First-principles data

Compound & Symmetry & System & Theory & (V − V0)/V0 [%] \\
\hline
AgCu2Al & P3m1, #156 & at 5 gigapascals & GGA-PBEsol & -3.313 \\